{"compound": "trigonal MoLiN2H", "space_group": "P3m1, trigonal", "method": "vdW-DF3-opt2", "density [g/cm³]": 4.56, "energy above competing phases [meV/atom]": -10}
{"compound": "Cs3LiAg2Te3", "space_group": "P3m1", "method": "DFT (r2SCAN)", "electronic permittivity by r2SCAN": 5.51}
{"compound": "K3VO4", "space_group": "I-42m", "method": "DFT (r2SCAN)", "hydrostatic piezoelectric coefficient [pC/N]": 0.0, "largest piezoelectric shear coefficient [pC/N]": 60.5, "largest coupling of a shear thickness vibration [%]": 27.9}
{"compound": "Cd2SbP2I", "space_group": "C2/c", "method": "r²SCAN+rVV10", "lowest optical vibration at Γ [cm⁻¹]": 32, "highest vibration at Γ, with the longitudinal shift [cm⁻¹]": 458, "mean frequency of the polar vibrations [cm⁻¹]": 71}
{"compound": "LiNb2N3", "space_group": "Immm", "method": "PBEsol with the coupling to phonons", "Sommerfeld coefficient γ [mJ/(mol K²)]": 8.80}
{"compound": "sulvanite-type VCu3Se4", "method": "DFT (r2SCAN)", "lattice thermal conductivity in its best direction at 300 K by the Boltzmann equation in r2SCAN [W/(m K)]": 7.08, "free path beyond which half of the heat is carried at 300 K by the Boltzmann equation in r2SCAN [nm]": 109.0, "mean lattice thermal conductivity with one isotope of each element at 300 K by the Boltzmann equation in r2SCAN [W/(m K)]": 7.25, "share of the heat-carrying phonons' scattering that is by four-phonon collisions at 300 K by the Boltzmann equation in r2SCAN [%]": 13}
{"compound": "monoclinic HfAgTlTe3", "space_group": "P2_1/m, monoclinic", "method": "DFT (PBEsol)", "volume [Å³/atom]": 28.6}
{"compound": "triclinic Ba2SrTaO6H", "space_group": "P1, triclinic", "method": "DFT (r2SCAN)", "energy of formation [eV/atom]": -2.92}
{"compound": "Th2PaPt4", "space_group": "P1", "method": "DFT (r2SCAN)", "net moment [μB/atom]": 0.00}
{"compound": "Mg2Zn3Ge4P9", "space_group": "C2", "method": "DFT (r2SCAN)", "energy of formation [eV/atom]": -0.29}
{"compound": "rhombohedral ZrBi2B2O8", "space_group": "R-3m, rhombohedral", "method": "r²SCAN+rVV10", "lowest optical vibration at Γ [cm⁻¹]": -234, "highest vibration at Γ, with the longitudinal shift [cm⁻¹]": 1090}
{"compound": "monoclinic Rh3Te4", "space_group": "C2/m, monoclinic", "method": "DFT (r2SCAN)", "share of sunlight that a flat surface absorbs [%]": 45, "plasmonic quality −ε1/ε2 at 633 nm": 0.11, "reflectance at 633 nm [%]": 54, "share of daylight that a film 10 nm thick passes [%]": 29}